Calculations on AuICl$_6$ in P$\bar{1}$ with r²SCAN+rVV10 yield a conduction-band density-of-states effective mass of 1.9 m_e, a conduction band effective density of states N$_c$ at 300 K of 6.6e+19 per cm³, a gap to the next-higher conduction band of 1.04 eV, a hole mass of 2.3 m_e, a DOS effective mass m*$_{DOS}$ (holes) of 2.5 m_e and a valence-band effective DOS at 300 K of 1e+20 per cm³.
With r²SCAN+rVV10, we obtain for Ba$_3$Ga$_2$As$_4$ in C2/c a conduction-band density-of-states effective mass of 0.97 m_e, a conduction band effective density of states N$_c$ at 300 K of 2.4e+19 per cm³, a gap to the next-higher conduction band of 0.08 eV, a hole mass of 0.42 m_e, a DOS effective mass m*$_{DOS}$ (holes) of 0.65 m_e and a valence-band effective DOS at 300 K of 1.3e+19 per cm³.
With r²SCAN+U, we obtain for messelite (Ca$_2$Fe(PO$_4$)$_2$·2H$_2$O) a conduction-band density-of-states effective mass of 21 m_e, a conduction band effective density of states N$_c$ at 300 K of 2.5e+21 per cm³, a separation between the lowest conduction band and the next one of the same spin of 0.06 eV, a DOS effective mass m*$_{DOS}$ (holes) of 30 m_e, a valence-band effective DOS at 300 K of 4.1e+21 per cm³ and a VB1–VB2 splitting in the spin channel of the VBM of 1.21 eV.
Calculations on FePO4 in Pc with r²SCAN+U yield a conduction-band density-of-states effective mass of 32 m_e, a conduction band effective density of states N$_c$ at 300 K of 4.6e+21 per cm³, a separation between the lowest conduction band and the next one of the same spin of 0.00 eV, a hole mass of 12 m_e, a DOS effective mass m*$_{DOS}$ (holes) of 10 m_e and a valence-band effective DOS at 300 K of 8.3e+20 per cm³.
Calculations on K$_2$Li$_3$FeO$_4$ in P2$_1$/c with r²SCAN+U yield a conduction-band density-of-states effective mass of 28 m_e, a conduction band effective density of states N$_c$ at 300 K of 3.6e+21 per cm³, a separation between the lowest conduction band and the next one of the same spin of 0.00 eV, a hole mass of 5.0 m_e, a DOS effective mass m*$_{DOS}$ (holes) of 8.9 m_e and a valence-band effective DOS at 300 K of 6.6e+20 per cm³.
With DFT-r2SCAN, we obtain for KBe$_2$F$_5$ in C2 a conduction-band density-of-states effective mass of 0.62 m_e, a conduction band effective density of states N$_c$ at 300 K of 1.2e+19 per cm³, a gap to the next-higher conduction band of 3.51 eV, a hole mass of 9.6 m_e, a DOS effective mass m*$_{DOS}$ (holes) of 17 m_e and a valence-band effective DOS at 300 K of 1.7e+21 per cm³.
Calculations on PbFCl-type NdOCl with DFT-r2SCAN yield a conduction-band density-of-states effective mass of 0.52 m_e, a conduction band effective density of states N$_c$ at 300 K of 9.5e+18 per cm³, a gap to the next-higher conduction band of 0.41 eV, a hole mass of 2.4 m_e, a DOS effective mass m*$_{DOS}$ (holes) of 13 m_e and a valence-band effective DOS at 300 K of 1.2e+21 per cm³.
Calculations on MgSiTeO6 in P-31c with DFT-r2SCAN yield a conduction-band density-of-states effective mass of 0.53 m_e, a conduction band effective density of states N$_c$ at 300 K of 9.7e+18 per cm³, a gap to the next-higher conduction band of 0.55 eV, a hole mass of 5.3 m_e, a DOS effective mass m*$_{DOS}$ (holes) of 17 m_e and a valence-band effective DOS at 300 K of 1.7e+21 per cm³.
With r²SCAN+U+rVV10, we obtain for KTl$_2$VCl$_5$ in Immm a conduction-band density-of-states effective mass of 3.9 m_e, a conduction band effective density of states N$_c$ at 300 K of 2e+20 per cm³, a separation between the lowest conduction band and the next one of the same spin of 0.04 eV, a hole mass of 12 m_e, a DOS effective mass m*$_{DOS}$ (holes) of 13 m_e and a valence-band effective DOS at 300 K of 1.1e+21 per cm³.
With r²SCAN+rVV10, we obtain for Y3AsTe3 in P63/m a conduction-band density-of-states effective mass of 2.1 m_e, a conduction band effective density of states N$_c$ at 300 K of 7.4e+19 per cm³, a gap to the next-higher conduction band of 0.00 eV, a hole mass of 0.20 m_e, a DOS effective mass m*$_{DOS}$ (holes) of 0.27 m_e and a valence-band effective DOS at 300 K of 3.5e+18 per cm³.
With r²SCAN+U, we obtain for RbMnHP$_3$O$_{10}$ in C2/c a conduction-band density-of-states effective mass of 1.4 m_e, a conduction band effective density of states N$_c$ at 300 K of 4.3e+19 per cm³, a separation between the lowest conduction band and the next one of the same spin of 1.04 eV, an energy offset to the CBM of the other spin channel of 2.61 eV, a hole mass of 4.2 m_e and a DOS effective mass m*$_{DOS}$ (holes) of 3.3 m_e.
With DFT-r2SCAN, we obtain for TlGd(SeO$_4$)$_2$ in P$\bar{3}$m1 a conduction-band density-of-states effective mass of 0.62 m_e, a conduction band effective density of states N$_c$ at 300 K of 1.2e+19 per cm³, a separation between the lowest conduction band and the next one of the same spin of 1.18 eV, an energy offset to the CBM of the other spin channel of 0.14 eV, a hole mass of 12 m_e and a DOS effective mass m*$_{DOS}$ (holes) of 18 m_e.
With DFT-r2SCAN, we obtain for Sr$_2$YF$_8$ in P$\bar{1}$ a conduction-band density-of-states effective mass of 22 m_e, a conduction band effective density of states N$_c$ at 300 K of 2.6e+21 per cm³, a separation between the lowest conduction band and the next one of the same spin of 0.06 eV, a hole mass of 11 m_e, a DOS effective mass m*$_{DOS}$ (holes) of 14 m_e and a valence-band effective DOS at 300 K of 1.4e+21 per cm³.
With r²SCAN+U, we obtain for AgMnV$_2$O$_7$ in C2 a conduction-band density-of-states effective mass of 3.9 m_e, a conduction band effective density of states N$_c$ at 300 K of 1.9e+20 per cm³, a separation between the lowest conduction band and the next one of the same spin of 1.35 eV, an energy offset to the CBM of the other spin channel of 1.12 eV, a hole mass of 2.8 m_e and a DOS effective mass m*$_{DOS}$ (holes) of 2.6 m_e.
Calculations on C16H12FeN8 in C2/c with r²SCAN+rVV10 yield a conduction-band density-of-states effective mass of 13 m_e, a conduction band effective density of states N$_c$ at 300 K of 1.2e+21 per cm³, a gap to the next-higher conduction band of 0.00 eV, a hole mass of 1.9 m_e, a DOS effective mass m*$_{DOS}$ (holes) of 6.0 m_e and a valence-band effective DOS at 300 K of 3.7e+20 per cm³.
Calculations on Cs$_2$CuNiCl$_6$ in I4/mmm with r²SCAN+U+rVV10 yield a conduction-band density-of-states effective mass of 9.7 m_e, a conduction band effective density of states N$_c$ at 300 K of 7.6e+20 per cm³, a separation between the lowest conduction band and the next one of the same spin of 1.17 eV, a hole mass of 0.91 m_e, a DOS effective mass m*$_{DOS}$ (holes) of 3.0 m_e and a valence-band effective DOS at 300 K of 1.3e+20 per cm³.
Calculations on Ca$_4$Ru$_6$O$_{19}$ in I23 with DFT-r2SCAN yield a conduction-band density-of-states effective mass of 3.0 m_e, a conduction band effective density of states N$_c$ at 300 K of 1.3e+20 per cm³, a separation between the lowest conduction band and the next one of the same spin of 0.10 eV, a hole mass of 10 m_e, a DOS effective mass m*$_{DOS}$ (holes) of 13 m_e and a valence-band effective DOS at 300 K of 1.2e+21 per cm³.
Calculations on YBiO$_2$F$_2$ in P$\bar{4}$m2 with DFT-r2SCAN yield a conduction-band density-of-states effective mass of 0.45 m_e, a conduction band effective density of states N$_c$ at 300 K of 7.6e+18 per cm³, a gap to the next-higher conduction band of 2.40 eV, a hole mass of 1.6 m_e, a DOS effective mass m*$_{DOS}$ (holes) of 2.2 m_e and a valence-band effective DOS at 300 K of 8.3e+19 per cm³.
Calculations on Cs2PuI2Cl4 in C2/m with r²SCAN+rVV10 yield a conduction-band density-of-states effective mass of 8.5 m_e, a conduction band effective density of states N$_c$ at 300 K of 6.2e+20 per cm³, a separation between the lowest conduction band and the next one of the same spin of 0.22 eV, a hole mass of 3.0 m_e, a DOS effective mass m*$_{DOS}$ (holes) of 3.4 m_e and a valence-band effective DOS at 300 K of 1.6e+20 per cm³.
Calculations on ZrTiPt2Sn2 in Pm with DFT-r2SCAN yield a conduction-band density-of-states effective mass of 2.4 m_e, a conduction band effective density of states N$_c$ at 300 K of 9.4e+19 per cm³, a gap to the next-higher conduction band of 0.00 eV, a hole mass of 1.0 m_e, a DOS effective mass m*$_{DOS}$ (holes) of 3.3 m_e and a valence-band effective DOS at 300 K of 1.5e+20 per cm³.
With r²SCAN+rVV10, we obtain for C$_{18}$H$_{48}$GeSi$_3$Sn in R3 a conduction-band density-of-states effective mass of 0.94 m_e, a conduction band effective density of states N$_c$ at 300 K of 2.3e+19 per cm³, a gap to the next-higher conduction band of 0.49 eV, a hole mass of 15 m_e, a DOS effective mass m*$_{DOS}$ (holes) of 11 m_e and a valence-band effective DOS at 300 K of 8.6e+20 per cm³.
With r²SCAN+rVV10, we obtain for C5H3NO5 in C2/c a conduction-band density-of-states effective mass of 11 m_e, a conduction band effective density of states N$_c$ at 300 K of 8.7e+20 per cm³, a gap to the next-higher conduction band of 0.00 eV, a hole mass of 2.6 m_e, a DOS effective mass m*$_{DOS}$ (holes) of 4.5 m_e and a valence-band effective DOS at 300 K of 2.4e+20 per cm³.
With r²SCAN+rVV10, we obtain for Rb3Ho3ThTe8 in R-3m a conduction-band density-of-states effective mass of 0.70 m_e, a conduction band effective density of states N$_c$ at 300 K of 1.5e+19 per cm³, a gap to the next-higher conduction band of 0.05 eV, a hole mass of 0.65 m_e, a DOS effective mass m*$_{DOS}$ (holes) of 1.5 m_e and a valence-band effective DOS at 300 K of 4.6e+19 per cm³.
Calculations on CaAgZnCl$_5$ in C2/c with r²SCAN+rVV10 yield a conduction-band density-of-states effective mass of 0.45 m_e, a conduction band effective density of states N$_c$ at 300 K of 7.7e+18 per cm³, a gap to the next-higher conduction band of 1.30 eV, a hole mass of 6.4 m_e, a DOS effective mass m*$_{DOS}$ (holes) of 7.6 m_e and a valence-band effective DOS at 300 K of 5.3e+20 per cm³.